DFT results

1. VOF (space group Pnma): HSE06 hybrid DFT lattice parameter a 7.091 Å, lattice parameter b 3.238 Å, c-axis length 5.150 Å, density 4.827 g/cc, average nearest-neighbour interatomic distance 2.022 Å, minimum nearest-neighbour distance 1.996 Å; vs experimental value: VOF (rutile, P42/mnm): density 4.41 g/cm³ (X-ray density, X-ray cell)
2. tetragonal HfNb2Ga2(100) surface (space group P4/mbm, tetragonal), 14.0 Å thin film: vdW-DF-C09 (remark: doubtful: it includes the strain energy of another functional's geometry) E_surf 2.9 J/m²
3. triclinic Hf4Co2SnSb (space group P-1, triclinic): mBEEF (remark: doubtful: it includes the strain energy of another functional's geometry) formation enthalpy -0.5 eV/atom
4. AgAl3P2Te2 (space group P-4m2): r2SCAN meta-GGA hole eff. mass (directional harmonic avg.) 0.644 m0
5. triclinic Zr5TiC6 (space group P-1, triclinic), oxygen-on-carbon substitution (next to 6 Zr), on 1 of 18 sublattice sites: DFT (PBEsol) (remark: doubtful: it relaxed to a cell whose proportions differ from the given one's by over 8%) density of electronic states g(E) within roughly 0.4 eV on either side of the Fermi level 0.182 states/eV per atom
6. tetragonal Pb5SSe3Te(100) surface (space group I4mm, tetragonal), 4.3 Å thin film: r2SCAN meta-GGA calculated band gap E_g 1.8 eV
7. monoclinic Hf2Ta3 (space group C2/m, monoclinic): DFT-LDA density of electronic states g(E) within roughly 0.2 eV on either side of the Fermi level 1.251 states/eV per atom
8. monoclinic In6P3As2Sb (space group Pm, monoclinic), neutral arsenic self-interstitial, 24 atoms per supercell: HSE06 hybrid DFT calculated HOMO-LUMO gap 0.000 eV
9. MgCdTeS (space group Cm): vdW-DF-cx (remark: doubtful) hole eff. mass (directional harmonic avg.) 0.645 m0
10. hexagonal TiS (space group P-6m2, hexagonal), gold-on-titanium substitution, on 1 of 18 sublattice sites: GFN1-xTB (tight binding) density of electronic states g(E) within roughly 0.4 eV on either side of the Fermi level 2.441 states/eV per atom
11. tetragonal MgHf4In5(101) surface (space group P4/mmm, tetragonal), 12.2 Å thin film: HISS (remark: doubtful: it includes the strain energy of another functional's geometry) E_surf 1.5 J/m²
12. monoclinic TiMo8(100) surface (space group C2/m, monoclinic), 12.0 Å thin film: EAM (force field) E_surf 2.8 J/m²